{"compound": "ScRuGa2", "space_group": "Fm-3m, no. 225", "method": "r2SCAN+SOC", "density of states within about 0.2 eV of the Fermi level [states/eV per atom]": 0.400, "mean Fermi velocity [10⁵ m/s]": 5.680}
{"compound": "Cu5Sn3", "space_group": "P-6m2, no. 187", "system": "same cell size and shape as Cu5Co3", "method": "GGA-PBEsol", "density of states within about 0.2 eV of the Fermi level [states/eV per atom]": 0.262}
{"compound": "WTiO4", "space_group": "Cmmm", "system": "-1.5% biaxial strain in the (100) plane, other dimensions held", "method": "TPSS", "density of states within about 0.2 eV of the Fermi level [states/eV per atom]": 0.565}
{"compound": "Ag5CuSn2", "space_group": "Pmm2", "system": "+1.5% uniaxial strain along [100], other dimensions held", "method": "PW91", "density of states within about 0.2 eV of the Fermi level [states/eV per atom]": 0.267}
{"compound": "BaNi4PbSi2", "space_group": "P-6m2, no. 187", "system": "same cell size and shape as CaNi4PbSi2", "method": "GGA-PBEsol", "density of states within about 0.2 eV of the Fermi level [states/eV per atom]": 0.615}
{"compound": "TiCo2PtSi4", "space_group": "Pm, no. 6", "system": "-1% [100] uniaxial strain", "method": "GGA-PBE", "density of states within about 0.2 eV of the Fermi level [states/eV per atom]": 0.580, "energy relative to the unstrained cell [meV/atom]": 0.417, "uniaxial stress, positive in tension [GPa]": -0.937}
{"compound": "ordered Ru2Ge0.5Si0.5", "space_group": "P-6m2, no. 187", "method": "r²SCAN", "density of states within about 0.2 eV of the Fermi level [states/eV per atom]": 0.868, "spin polarisation near the Fermi level [%]": -48.26, "largest spin moment on one atom [μB]": 1.079}
{"compound": "VCoSi", "space_group": "P-62m", "system": "on the lattice of TiCoSi", "method": "GGA-PBEsol", "density of states within about 0.2 eV of the Fermi level [states/eV per atom]": 1.072, "spin polarisation near the Fermi level [%]": 28.96, "largest spin moment on one atom [μB]": 0.500}
{"compound": "NaPdCdGa2", "space_group": "P4/nmm", "system": "on the lattice of SrPdCdGa2", "method": "rev-vdW-DF2", "remark": "doubtful: the k-mesh, or the interpolation on it, may be too coarse", "density of states within about 0.2 eV of the Fermi level [states/eV per atom]": 0.409}
{"compound": "CdSnAs2", "space_group": "R-3m", "method": "r²SCAN", "density of states within about 0.2 eV of the Fermi level [states/eV per atom]": 0.549, "mean Fermi velocity [10⁵ m/s]": 7.187, "shear modulus (Hill average) [GPa]": 30.29, "Young's modulus (Hill average) [GPa]": 79.66, "energy relative to the I-42d structure [meV/atom]": 177.2, "Poisson's ratio (Hill average)": 0.315, "expt.": "CdSnAs2 (I-42d): Young's modulus 75 GPa"}
{"compound": "Zr2NiZnAl2", "space_group": "C2/m", "system": "-3% biaxial strain in the (001) plane", "method": "GGA-PBE", "density of states within about 0.2 eV of the Fermi level [states/eV per atom]": 0.639, "energy relative to the unstrained cell [meV/atom]": 21.27, "mean in-plane stress, positive in tension [GPa]": -7.343}
{"compound": "ordered Ta0.5Nb0.5Co3", "space_group": "P-6m2, no. 187", "method": "GGA-PBE", "density of states within about 0.2 eV of the Fermi level [states/eV per atom]": 0.906}